{"compound": "Sr2SCl2", "space_group": "R-3m", "system": "in the unit cell of Sr2SBr2", "method": "vdW-DF3-opt2", "remark": "without LO-TO splitting", "top optical phonon [cm⁻¹]": 232}
{"compound": "Lu2Cl3I3", "space_group": "P-6", "method": "DFT-PBEsol", "remark": "without LO-TO splitting", "top optical phonon [cm⁻¹]": 268}
{"compound": "Zn3Hg4CdS8", "space_group": "R3m", "method": "DFT (r2SCAN)", "remark": "without LO-TO splitting", "top optical phonon [cm⁻¹]": 334}
{"compound": "In4SSe", "space_group": "C2/m", "system": "+2% biaxial strain in the (001) plane, other dimensions held", "method": "PET-OMAD-S (machine-learned potential)", "remark": "without LO-TO splitting", "top optical phonon [cm⁻¹]": 159}